First-principles data

| Crystal | Case | Theory | Remark | Result |
|---|---|---|---|---|
| HBr-mediated Sn–O bond scission in aqueous Sn(CH3)(OH)2-OSn(OH)2CH3 (a molecular model of a tin-oxo photoresist) | 3 further explicit waters, etchant at 1 mol/L, its parts already together, a path on which the metal first binds the new group | PBE0-D3(BJ)/SMD//B3LYP-D4 | this method missed its lab check; no saddle was found, so a constrained structure stands in for it; includes the metal's uptake of water; the metal may hold too few waters; forms with a further bridge, which can be much lower, were left out | Gibbs energy of the second transition state relative to the separated reactants (Sn-O breaks, 25 °C) -15.7 kJ/mol |
| wet-etch step in which aqueous HF2⁻ and NH4⁺ together break the Si-O bond of the SiO2 model Si(OSiH3)(OH)2-OSiH3 | 3 further explicit waters, etchant at 1 mol/L, its parts already together, associative path | PBE0-D3(BJ)/SMD//B3LYP-D4 | this method missed its lab check; in ωB97M-V/SMD it lies below a neighboring minimum, so is no barrier from that side | Gibbs energy of the second transition state relative to the separated reactants (H transfer, 25 °C) 40.0 kJ/mol; Gibbs energy of the third transition state relative to the separated reactants (Si-O breaks, 25 °C) 43.4 kJ/mol |
| aqueous cleavage of the Si-H bond of Si(SiH3)3-H (a cluster model of silicon) by OH⁻ with N(CH3)4⁺ | 3 further explicit waters, etchant at 1 mol/L, its parts already together, associative path | PBE0-D3(BJ)/SMD//B3LYP-D4 | this method missed its lab check; in ωB97M-V/SMD it lies below a neighboring minimum, so is no barrier from that side | Gibbs energy of the second transition state relative to the separated reactants (Si-H breaks, 25 °C) 70.1 kJ/mol |
| aqueous cleavage of the Si-O bond of SiF2-O in the ring SiF2O(SiH2O)4 (a cluster model of SiO2) by water | 3 further explicit waters, in pure water, associative path | PBE0-D3(BJ)/SMD//B3LYP-D4 | this method missed its lab check; in ωB97M-V/SMD it lies below a neighboring minimum, so is no barrier from that side | Gibbs energy of the second transition state relative to the separated reactants (H transfer, 25 °C) 17.9 kJ/mol; Gibbs energy of the third transition state relative to the separated reactants (H transfer, 25 °C) 36.2 kJ/mol; Gibbs energy of the fourth transition state relative to the separated reactants (Si-O breaks, 25 °C) 42.7 kJ/mol |
| aqueous cleavage of the B-O bond of [B(OH)F2-OSiH3]⁻ (a cluster model of borosilicate glass) by water (helped by H3PO4) | 3 further explicit waters, etchant at 1 mol/L, dissociative path | ωB97M-V/SMD//B3LYP-D4 | this method missed its lab check; no saddle was found, so a constrained structure stands in for it; in ωB97M-V/SMD it lies below a neighboring minimum, so is no barrier from that side | Gibbs energy of the second transition state relative to the separated reactants (B-O forms, 25 °C) 55.4 kJ/mol |
| Ga-As bond oxidation by H2O2 + H3O⁺ (aqueous, Ga(OH)2(H2O)-AsH2 cluster as a model for GaAs) | 3 further explicit waters, etchant at 1 mol/L, its parts already together, multistep oxidation | ωB97M-V/C-PCM//B3LYP-D4 | this method missed its lab check; in ωB97M-V/SMD it lies below a neighboring minimum, so is no barrier from that side; includes the metal's uptake of water; the metal may hold too few waters | Gibbs energy of the second transition state relative to the separated reactants (2 H transfers, 25 °C) -254.2 kJ/mol |
| aqueous cleavage of the Sb-O bond of Sb(OH)2-OSb(OH)2 (a cluster model of the native oxide of a III-V compound of Sb) by H3PO4 | 3 further explicit waters, etchant at 1 mol/L, associative path | LC-ωPBE-D3(BJ)/SMD//B3LYP-D4 | this method missed its lab check; no saddle was found, so a constrained structure stands in for it | Gibbs energy of the second transition state relative to the separated reactants (Sb-O breaks, 25 °C) 10.8 kJ/mol |
| Si-N cleavage reaction in the SiN_x wet etch by aqueous HF (model cluster Si(NH2)3-NHSi(NH2)3) | 3 further explicit waters, etchant at 1 mol/L, associative path | LC-ωPBE-D3(BJ)/SMD//B3LYP-D4 | this method missed its lab check; in ωB97M-V/SMD it lies below a neighboring minimum, so is no barrier from that side | Gibbs energy of the second transition state relative to the separated reactants (H transfer, 25 °C) -16.9 kJ/mol |
| the aqueous cleavage of the Si-O bond of Si(OH)2F-OSiH3 (a cluster model of SiO2) by water (helped by F⁻) | 3 further explicit waters, etchant at 1 mol/L, associative path | LC-ωPBE-D3(BJ)/SMD//B3LYP-D4 | this method missed its lab check; in ωB97M-V/SMD it lies below a neighboring minimum, so is no barrier from that side; the vibrations don't confirm a saddle | Gibbs energy of the second transition state relative to the separated reactants (H transfer, 25 °C) 35.2 kJ/mol |
| Ge–Si bond scission in aqueous Ge(SiH3)(OH)2-SiH3, a molecular model of SiGe, by H2O with the aid of NH3 | 3 further explicit waters, etchant at 1 mol/L, associative path | r2SCAN-D4/SMD//B3LYP-D4 | this method missed its lab check; the vibrations don't confirm a saddle | Gibbs energy of the second transition state relative to the separated reactants (Ge-Si breaks, 25 °C) 100.9 kJ/mol |
| reaction of water with SiH2(SiH3)-F (a cluster model for silicon previously etched with a halogen) that breaks the Si-F bond in aqueous solution | 3 further explicit waters, in pure water, associative path | PBE0-D3(BJ)/SMD//B3LYP-D4 | this method missed its lab check; in ωB97M-V/SMD it lies below a neighboring minimum, so is no barrier from that side | Gibbs energy of the second transition state relative to the separated reactants (2 H transfers, 25 °C) 57.1 kJ/mol; Gibbs energy of the third transition state relative to the separated reactants (Si-F breaks and 2 H transfers, 25 °C) 60.1 kJ/mol |
| H3O⁺-assisted hydrolytic cleavage of the Ge–O linkage of Ge(OH)3-OSiH3 (a molecular model of SiGe oxide) in water | 3 further explicit waters, etchant at 1 mol/L, associative path | r2SCAN-D4/SMD//B3LYP-D4 | this method missed its lab check; in ωB97M-V/SMD it lies below a neighboring minimum, so is no barrier from that side; probably too high, as the hydronium must stay beside the bond | Gibbs energy of the second transition state relative to the separated reactants (H transfer, 25 °C) 44.9 kJ/mol |